Q: What does r²SCAN+rVV10 with HSE06 band edges give for substitutional phosphorus on the sulfur site in Sb2S3 (space group #12) (Wyckoff position 4i (0.15, 0, 0.17))?
A: The trap level Et − Ev (-/+) is 0.41 eV and the trap depth Ec − Et (-/+) is 1.35 eV.

Task: estimate the r²SCAN result for a D019 Fe3Ga(0001) slab (space group #194) (top layer Fe3Ga, then Fe3Ga).
Answer: magnetization integrated within the sphere around each topmost Fe atom 2.87 μB

Task: estimate the r²SCAN result for an Y2B5(0 0 1) slab (space group #14) (top layer a half-occupied layer of Y, then B).
Answer: directionally averaged tensile surface stress 1.3 N/m

Q: What does r²SCAN give for Li_{i} migration in orthorhombic Si2N2O (q = +1) (remark: this method missed its lab check)?
A: The ΔEm ([0 0 1] direction) is 0.15 eV.

Q: What does r²SCAN give for a dilute Cr solute in Gd2BiO2 (space group I4/mmm) (remark: it replaces Bi; with a chemical potential of -1.4 eV for the replaced atom)?
A: The solution energy referenced to the solute's elemental chemical potential is 1.10 eV.

Task: estimate the r²SCAN result for the (111) surface of SmRu2B2 (space group Fddd) (ending in Sm over B).
Answer: Sm surface-atom displacement along the outward normal, referenced to the slab center -0.17 Å

Q: What does r²SCAN with HSE06 band edges give for Ga4TiO8 (space group #12) (remark: only lower bounds)?
A: The p-type pinning energy E_pin(p) − E_VBM is 2.19 eV and the EC − EF at the n-type dopability limit is 0.28 eV.

Task: estimate the r²SCAN+rVV10 with HSE06 band edges result for a magnesium antisite on the cadmium site in MgCdTe2 (space group #115) (at the chemical potential limit most favorable to the defect).
Answer: E_f(q = +2, EF = E_VBM) 0.83 eV and E_f(q = 0, EF = E_VBM) -0.01 eV

Task: estimate the HSE06 result for a random alloy of Cu2CdSnTe3Se (space group #121).
Answer: calculated bandgap 0.64 eV

Task: estimate the r²SCAN+rVV10 result for a random alloy of Pt0.85Mo0.15Se2 (space group P-3m1).
Answer: V/N 21.6 Å3/atom

Q: What does r²SCAN with HSE06 band edges give for a vacancy on the oxygen sublattice in M-LiTa3O8 (Wyckoff site 8f, x = 0.15, y = 0.05, z = 0.06, optimal growth conditions for forming this defect) (remark: further charges may be stable)?
A: The E_f(q = +2, EF = E_VBM) is -5.83 eV, the E_f(q = +1, EF = E_VBM) is -2.08 eV and the E_f(q = 0, EF = E_VBM) is 1.87 eV.

Task: estimate the r²SCAN result for B and Ni on each other's sites in Y3Ni4B4C3 (space group #139) (charge: 0).
Answer: formation energy of a close antisite pair 2.79 eV